Within WC, orthorhombic Li2PbGeS3Se (space group Cmm2, #35) (Cm order with 44% unlike pairs) is found to have a conduction-band effective mass of 0.39 mₑ.
Within PBEsol+U, AuBi3O6 (space group P2/m) is found to have a conduction-band effective mass of 1.57 mₑ.
orthorhombic yttrium gallium oxide Y3GaO6 (space group Cmc21, #36) (at 5 GPa) was studied in PBEsol, where its conduction-band effective mass equals 0.48 mₑ.
Within GLLB-SC, rhombohedral gold tantalum bromide AuTaBr6 (space group R-3, #148) (at 4 GPa) is found to have a conduction-band effective mass of 0.79 mₑ.